Calculated properties

the reaction Mo((CH3)3CN)2(N(CH3)2)2* → Mo((CH3)3CN)2(N(CH3)2)* + N(CH3)2* on Mo(321) precovered with 5.4 Si per nm², 1.67 nm² cell / harmonic transition-state theory on rev-vdW-DF2 (remark: this method missed its lab check on clean surfaces' barriers; may be too fast, as any rise to the separated fragments isn't counted) / base-10 logarithm of the forward reaction rate constant in s⁻¹ at 200 °C 12.4 / base-10 logarithm of the forward reaction rate constant in s⁻¹ at 300 °C 12.5 / base-10 logarithm of the forward reaction rate constant in s⁻¹ at 400 °C 12.6 / log10 of the reactive sticking coefficient at 300 °C 0.0
the gas-phase protolysis MoH2Cp2 + HN(CH3)2 → MoH(N(CH3)2)Cp2 + H2 / transition-state theory with Eckart tunneling on r2SCAN-D4//ωB97X-D3(BJ) (remark: the same calculation in ωB97M-V missed its lab check on rates) / log10 k at 100 °C (high-pressure limit, k in cm³ molecule⁻¹ s⁻¹) -51.7 / log10 k at 200 °C (high-pressure limit, k in cm³ molecule⁻¹ s⁻¹) -43.9 / log10 k at 300 °C (high-pressure limit, k in cm³ molecule⁻¹ s⁻¹) -38.8 / log10 k at 400 °C (high-pressure limit, k in cm³ molecule⁻¹ s⁻¹) -35.2
ALD surface step CH3CH2OH* + F* → CH3CH2O* + HF* on Rh(111) with 9.9 nm⁻² of preadsorbed F, 1.01 nm² surface supercell / harmonic transition-state theory on RPBE//rev-vdW-DF2 (remark: an adsorbed state may be short-lived) / log10 of the reverse reaction rate per site in s⁻¹ at unit coverages and 300 °C 5.6
(0001) surface of β-Si3N4 bearing 6.0 NH2 and 6.0 NH per nm², with 4.0 NH2 per nm² replaced by F, one impact of a neutral 25 eV Ar atom, incident along the normal, aimed at a point 0.1 Å from the highest Si atom, on a line that passes 0.54 Å from H 0.8 Å above the top and 0.95 Å from N at the top, slab at 0 K / r2SCAN molecular dynamics (remark: not checked against measurements; one trajectory, not a mean) / Ar reflection angle (from the surface normal) 28 degrees / scattering angle of reflected Ar relative to the incident direction 152 degrees
clean h-La2O3(0001) surface, ordered monolayer of the sulfonic acid C18H38O3S (R-SO3H → RSO3* + H*, R = octadecyl, H* on a surface anion), grafting density 2.99 molecules/nm², 2 per simulation cell / rev-vdW-DF2 (remark: this kind of calculation missed its lab check; such changes were mostly too negative; includes a rearrangement of the surface) / work function shift ΔΦ on coating (vacuum-level step, excluding band bending) -0.88 eV
In-Ga-O in the amorphous phase (In:Ga at. ratio 1:2), O atom (bonded to 2 In and 2 Ga; 3.89 Å from the defect) at interstitial H (charge -1; as H on metal; nearest metals In at 1.9 Å, In at 2.0 Å, Ga at 3.2 Å, Ga at 3.2 Å and In at 3.5 Å) / LAK on r2SCAN geometries (remark: such values missed their lab check; a learned potential made the glass; usually not the lowest form at this charge; includes a lasting rearrangement of the glass) / ¹⁷O quadrupolar coupling constant C_Q -2.74 MHz
H/Ge(100)-(2×1) with H-Ge-Ge-H dimers, etch step (*Ge)2(*GeH)Ge• + CF3I(g) → (*Ge)2(*GeH)GeI + CF3(g) (the dangling bond taking I from CF3I), 1.28 nm² supercell / HSE06-D3(BJ)//r2SCAN+rVV10 with a ωB97M-V cluster correction (remark: not checked against measurements) / reactant adsorption energy (negative if bound) -0.24 eV / energy of the separated products relative to the separated reactants -0.38 eV / relative energy of the adsorbed product state (separated reactants = 0) -0.47 eV / desorption energy of the gas-phase product 0.10 eV
ZrO2(001) (monoclinic phase, bare surface), etch step Br2(g) → Br (on 1 O) + Br (on 2 Zr), with the surface's O-Zr and Zr-O formed, and O-Zr and Zr-O parted (Br2 breaking its Br-Br bond), surface unit cell of 1.07 nm² / rev-vdW-DF2//r2SCAN+rVV10 (remark: not checked against measurements; a higher saddle may lie on the way; the saddle covers only a later part of the step; the saddle covers only part of the step; the saddle may be that of another motion; the surface is metastable, as it has a lower form) / reverse activation energy 0.23 eV
reaction WO2Cl2(g) + 2 NH3(g) → W(s) + N2(g) + 2 HCl(g) + 2 H2O(g) / RPBE//rev-vdW-DF2 (remark: this method missed its lab check, putting depositions too far uphill) / ΔE_rxn (electronic) 2.60 eV / Gibbs free energy of reaction at 200 °C and 1 bar partial pressure of each gas 1.12 eV / Gibbs free energy of reaction at 300 °C and 1 bar partial pressure of each gas 0.86 eV / Gibbs free energy of reaction at 400 °C and 1 bar partial pressure of each gas 0.60 eV
perovskite BaTiO3 with 4 Sr for Ba and 4 Hf for Ti in 8 formula units, one quasi-random cell, stress-free / r2SCAN+rVV10 (remark: not checked against measurements) / ΔE vs. 0.5 BaTiO3 (perovskite) + 0.5 SrHfO3 (perovskite) 39.0 meV per formula unit
In-Zn-O in the amorphous phase (In:Zn at. ratio 2:1), O atom (bonded to 4 In at 2.19 to 2.28 Å), defect-free, melt-quenched sample 6 / DFT-r2SCAN (remark: such values missed their lab check; a learned potential made the glass) / ¹⁷O quadrupolar coupling constant C_Q 1.72 MHz / η (EFG) 0.87
O-adsorbed Ir(111) (θ = 23.6 O/nm², initially adsorbate-free surface), surface unit cell of 0.76 nm² / r2SCAN+rVV10 (remark: a rebuilt layer, which a real surface needn't reach; r2SCAN+rVV10's magnetism here may be an artefact) / q_O from Bader charge analysis, averaged over added O with 2 Ir in the first coordination shell -0.81 e / mean O-Ir bond length for added O bonded to 2 Ir 1.871 angstrom
P adatom on Al(110) / r2SCAN+rVV10 (remark: not checked against measurements) / adsorption energy relative to the free atom (negative = bound) -4.615 eV
h-BN, Mg-B pair (Mg_B–B_N), at the measured lattice, charge +3, atom: N with 4 B at 1.55 to 1.57 Å, 1.6 Å from the defect / PBEsol ΔSCF on r2SCAN geometries (remark: such values missed their lab check) / N 1s core-level shift (CLS) referenced to the ideal bulk crystal 4.15 eV
vacancy-compensated Pr-doped Hf0.5Zr0.5O2 (monoclinic, P21/c) with 18.8% Pr on cation sites and 4.69% vacancies on O sites, fully relaxed, single Hf13Zr13Pr6O61 SQS / DFT-r2SCAN (remark: not checked against measurements; the monoclinic phase is strongly distorted) / shortest pseudocubic lattice parameter 5.242 angstrom / b_pc (a_pc ≤ b_pc ≤ c_pc) 5.270 angstrom / max(a_pc, b_pc, c_pc) 5.396 angstrom
AlAs (F-43m), recoiling Al atom, bonded to 4 As, 144-atom cell at 0 K, kicked along [0.27 -0.77 1], 48° from pointing at a bonded neighbour, on a line that passes 1.0 Å from the Al atom 3.9 Å ahead, one trajectory after a recoil of 10.9 eV / PBEsol on r2SCAN geometries (remark: not checked against measurements) / highest potential energy of any trajectory frame, referenced to the ideal crystal 7.98 eV
the gas-phase ligand exchange Ni(CH2CHCH2)Cp + SiF4 → NiCpF + SiF3CH2CHCH2 / ωB97X-D3(BJ) (remark: spin-contaminated) / entropy change at 298 K and 1 bar from the separated reactants to the singlet activated complex of step 1 of 2 -169.0 J/(mol K) / ZPE correction to the TS enthalpy relative to the isolated reactants (singlet surface, step 1 of 2) 0.9 kJ mol⁻¹
a-SrTiO3, reaction Ti-O + NH3 → Ti-NH2 + H-O of one molecule with one Ti-O bond, for one 1.77 Å Ti–O bond chosen for a low-energy transition state, attacked Ti bonded to 5 O, leaving O bonded to 1 Ti and 3 Sr at 91°, 100° and 147° to that bond / PBE0-D3(BJ) on r2SCAN+rVV10 geometries (remark: a learned potential made the glass) / calculated Γ-point band gap of the cell before the molecule is introduced 5.65 eV / calculated Γ-point band gap of the supercell in the pre-reaction complex 5.49 eV
interstitial H in amorphous In-Y-O with an In/Y atomic ratio of 5/1, defect charge +1, OH group bound through O to two In (2.22, 2.33 Å) and one Y (2.29 Å), next-nearest O at 1.59 Å from H / DFT-r2SCAN (remark: a learned potential made the glass; this method's wavenumbers just missed their lab check) / harmonic O-H stretching frequency 3128 cm⁻¹ / O–H bond length 0.991 angstrom / Bader charge of the hydrogen atom 0.61 e
Al7BN8 (Cm, monoclinic), substitutional Pt impurity at the B site (Pt_B), atomically ordered alloy / DD-RSH-CAM / spectral width of the emission at T = 300 K (e⁻ capture, initial q = 0) 0.59 eV
Na_Ta in a-Ta4N, averaged over the different sites / RPBE on r2SCAN geometries (remark: not checked against measurements; a learned potential made the glass; only 1 site gave a value; sites were chosen for an easy hop of the host's atom) / dopant–vacancy pair binding energy, adjacent Ta vacancy, positive if attractive -0.10 eV / energy barrier for hopping into an adjacent Ta vacancy 0.21 eV / E_a(vacancy hop) − E_a(Ta self-hop), from barrier difference minus vacancy binding -1.19 eV
amorphous In-Zn oxide (In:Zn = 5:1), O atom (bonded to 3 In and 1 Zn at 2.10 to 2.12 Å), defect-free, quenched sample 5 / HSE06 on r2SCAN geometries (remark: such values missed their lab check; a learned potential made the glass) / ¹⁷O quadrupolar coupling constant C_Q -2.10 MHz
the reaction CH3C(O)CHC(CH2)O* → CH2C(O)CHC(CH2)O* + H* on Sc/Si-terminated ScSi(010) (axes c < a < b) / optB88-vdW//rev-vdW-DF2 (remark: the same calculation in rev-vdW-DF2 missed its lab check) / activation barrier relative to the adsorbed reactant 0.80 eV
ordered Hf0.5Zr0.5O2 (Pc, monoclinic), vacancy-Y pair (V_O–Y_Zr), polar orthorhombic phase, Hf and Zr in alternate (001) planes, charge 0, spin 1/2, on the O site with 1 Hf and 2 Zr at a mean 2.11 Å, about C1 symmetry, nucleus: O with 2 Hf at 2.08 to 2.16 Å, 1 Zr at 2.13 Å and 1 Y at 3.00 Å, 4.78 Å from the atom with the most spin / DFT-HSE06 / ¹⁷O HFC principal value A_ii (lowest in magnitude) -4.84 MHz / ¹⁷O A-tensor eigenvalue of intermediate magnitude -4.87 MHz / largest-magnitude principal value of the ¹⁷O hyperfine tensor -15.0 MHz / core-polarisation term of the isotropic ¹⁷O HFCC 2.44 MHz
reactant-complex minimum on the gas-phase potential energy surface for the oxidative addition CoCl2 + CH4 → CoH(CH3)Cl2, quartet electronic state / PBE0-D3(BJ)//ωB97X-D3(BJ) (remark: not checked against measurements) / 298 K enthalpy referenced to the isolated reactants -10.7 kJ mol⁻¹
TiN (Fm-3m, cubic), C interstitial migration, kick-out ground state C_N, highest-energy saddle point of three-dimensional diffusion, 2 N nearest neighbours / DFT-r2SCAN / net Bader charge of carbon -0.23 e / C Bader volume 6.1 Å³
amorphous phase of In-Ga-Zn-O with 2:3:1 cation stoichiometry, O atom (bonded to 3 In and 1 Ga; to 2 In and 2 Ga without the defect; 2.39 Å from the defect) at an O vacancy with one H 2.9 Å away (charge -1; as H on metal; the missing O was bonded to 2 In and 2 Ga; the metals nearest to the vacant site are Zn at 0.9 Å, In at 2.2 Å, In at 2.4 Å, Ga at 2.6 Å and Zn at 3.4 Å) / LAK on r2SCAN geometries (remark: such values missed their lab check; a learned potential made the glass; metals trap two of the electrons, and in HSE06 such forms are almost never as stable as charge +1) / ¹⁷O quadrupolar coupling constant C_Q -1.85 MHz
aqueous conversion of [Ru(HO2)2(H2O)4]²⁺ (octahedral, triplet, ligand bound by 2 O, protonated at O ×2) to [Ru(HO2)2(H2O)4]²⁺ (octahedral, singlet, ligand bound by 2 O, protonated at O ×2), ligand, in any protonation state: peroxide / ωB97M-V/SMD//B3LYP-D4 with 12 explicit outer waters and a learned potential's vibrations (remark: not checked against measurements; unsure by about 10 kJ/mol; a ligand is largely a radical, so the oxidation state is only formal) / standard ΔG at 25 °C 7.0 kJ mol⁻¹
(0001)-oriented wurtzite-phase ZnO, surface-hydroxylated to 5.6 bridging OH groups/nm², C atom (in CH3Zn; bonded to 3 H and Zn) of the adsorbed product of the step O-H* + ZnMe2 → O-ZnMe* + CH4, adsorbed at a surface density of 0.92 × 10¹⁴ per cm² / r2SCAN on r2SCAN+rVV10 geometries (remark: the slab has an unscreened polarization field; the product may have lower forms) / ground-state Bader charge of C -0.33 e / final-state partial charge on C from Bader analysis, including the charge of the core hole -1.18 e / core-hole-induced increase in the adsorbate's Bader electron count (overestimates CT) 0.21
monoclinic HfO2, Nb-N pair (Nb_Hf–N_O), charge +1, spin 1/2, on the O site with 3 Hf at a mean 2.08 Å, about C1 symmetry, nucleus: O with 3 Hf at 2.04 to 2.13 Å, 2.79 Å from the atom with the most spin / r2SCAN on HSE06 geometries (remark: this charge is never the stable one) / site spin magnetisation (Voronoi-cell integration) 0.028 electrons
α-cristobalite SiO2(101) with 4.9 single silanols per nm² after addition of 3.7 HF per nm², recoil ejection of HF from the surface, non-covalently held HF, kicked as one body along the outward normal with 1.359 eV, F depth 0.45 Å from the topmost atom, 1.63 nm² cell, 0 K, one trajectory / r2SCAN molecular dynamics (remark: may be off, as the trajectory didn't conserve energy well) / potential energy gain after 130.3 fs 0.66 eV / potential energy gain after 164.8 fs 0.70 eV / potential energy gain after 205.3 fs 0.90 eV / potential energy gain after 328.3 fs 1.05 eV
near-interface O vacancy in HfO2/Si(001), 6.5 Å into amorphous HfO2 from interface 1, the upper Si(001) face against HfO2 / DFT-r2SCAN (remark: one site in one model; one charge is only metastable; the same calculation in HSE06 missed its lab check) / Fermi energy relative to the Si VBM at which charge states +1 and 0 are equally stable 1.14 eV